{"formula": "SrTiO₃ perovskite with 2 La on Sr sites and 1 strontium vacancy per 4 f.u.", "case": "lowest arrangement found, stress-free, space group Amm2, pseudocubic axes a ≤ b ≤ c", "xc": "LDA", "remark": "not checked against measurements", "a-axis length [angstrom]": 3.806, "b-axis length [angstrom]": 3.847, "c-axis lattice constant [angstrom]": 3.852, "V/Z [Å3]": 56.40, "average inter-octahedral bond angle at the shared anions [degrees]": 165.2}
{"formula": "Er-doped rocksalt AlN with 50% of the cation sites substituted", "case": "stress-free, Al₂₄Er₂₄N₄₈ SQS supercell, one configuration", "xc": "r2SCAN+rVV10", "remark": "not checked against measurements", "cell length a [angstrom]": 4.550}
{"formula": "Si-doped wurtzite GaN with Si on 18.8% of cation sites and charge-compensating vacancies on 6.25% of cation sites", "case": "stress-free, Ga₃₆Si₉N₄₈ SQS supercell, one configuration", "xc": "LDA", "remark": "not checked against measurements", "cell length a [angstrom]": 3.107, "c-axis lattice parameter [angstrom]": 5.072}
{"formula": "polar orthorhombic (Pca21) ZrO2 with Ga on 6.25% of the cation sites and Nb on 6.25% of the cation sites", "case": "stress-free, one quasi-random Zr28Ga2Nb2O64 cell", "xc": "LDA", "remark": "not checked against measurements", "cell length a [angstrom]": 5.211, "b-axis lattice constant [angstrom]": 4.988, "c-axis lattice parameter [angstrom]": 5.013}
{"formula": "GaN:Ca,Zr (16.7 and 16.7 cat%, respectively), layered hexagonal structure with the layers fixed flat", "case": "stress-free, Ga₃₂Ca₈Zr₈N₄₈ SQS supercell, one configuration", "xc": "r2SCAN", "remark": "not checked against measurements", "cell length a [angstrom]": 3.502, "c-axis lattice parameter [angstrom]": 4.724}
{"formula": "AlN:Ca,Ge (8.33 and 8.33 cat%, respectively), layered hexagonal structure with the layers fixed flat", "case": "stress-free, Al₄₀Ca₄Ge₄N₄₈ SQS supercell, one configuration", "xc": "r2SCAN", "remark": "not checked against measurements", "cell length a [angstrom]": 3.356, "c-axis lattice parameter [angstrom]": 4.230}
{"formula": "GaN:Mg,Zr (16.7 and 16.7 cat%, respectively), layered hexagonal structure with the layers fixed flat", "case": "stress-free, Ga₃₂Mg₈Zr₈N₄₈ SQS supercell, one configuration", "xc": "r2SCAN+rVV10", "remark": "not checked against measurements", "cell length a [angstrom]": 3.431, "c-axis lattice parameter [angstrom]": 4.600}
{"formula": "perovskite SrTiO3 with 1 Ba for Sr in 4 formula units", "case": "(001) film at -1% biaxial strain, space group Cmm2, pseudocubic axes a ≤ b", "xc": "LDA", "remark": "not checked against measurements; for one orientation of the dopants", "a-axis length [angstrom]": 3.840, "b-axis length [angstrom]": 3.840, "c-axis lattice constant [angstrom]": 3.917, "V/Z [Å3]": 57.78, "average inter-octahedral bond angle at the shared anions [degrees]": 174.8}
{"formula": "Zr₅Pb₃", "sg": "P6₃/mcm", "experiment": "a = 8.529, c = 5.864 Å (D8_8)", "xc": "r2SCAN", "cell length a [angstrom]": 8.625, "c-axis lattice parameter [angstrom]": 5.867}
{"formula": "Pca2₁ HfO₂ with 3.12% Y on cation sites and 1.56% F on anion sites", "case": "stress-free, Hf₃₁YO₆₃F SQS supercell, one configuration", "xc": "PBEsol", "remark": "not checked against measurements", "cell length a [angstrom]": 5.236, "b-axis lattice constant [angstrom]": 5.028, "c-axis lattice parameter [angstrom]": 5.055}
{"formula": "layered hexagonal (held flat) ZnO with Mg on 66.7% of the cation sites", "case": "clamped to the wurtzite phase's (0001) plane at +2% biaxial strain, one quasi-random Mg32Zn16O48 cell", "xc": "PBEsol", "remark": "not checked against measurements", "cell length a [angstrom]": 3.332, "c-axis lattice parameter [angstrom]": 4.433}
{"formula": "sphalerite-type ZnO with Cd occupying 41.7% of the cation sublattice", "case": "stress-free, Zn₂₈Cd₂₀O₄₈ SQS supercell, one configuration", "xc": "LDA", "remark": "not checked against measurements", "cell length a [angstrom]": 4.689}